Simulation summary

the gas-phase ion-pair formation e⁻ + InMe3(OMe2) → InMe3⁻ + Me2O⁺ + e⁻ was studied in PBE0-D3(BJ)//ωB97X-D3(BJ) (remark: not checked against measurements), where its E_th (thermochemical, 0 K) equals 9.82 eV.